DFT results

tetragonal Rb₂CuCl₄·2H₂O [P4₂/mnm]; DFT-r2SCAN; dNN(O–H): 0.98 Å; dNN(Cu–O): 1.96 Å; dNN(H–Cl): 2.13 Å; dNN(Cu–Cl): 2.26 Å; dNN(Rb–Cl): 3.38 Å
orthorhombic As2 Sb1 Y4 [Cmcm]; r2SCAN+rVV10; Bader volume averaged over Y sites: 18.7 Å^3; Bader volume averaged over Sb sites: 45.1 Å^3; Bader volume averaged over As sites: 34.7 Å^3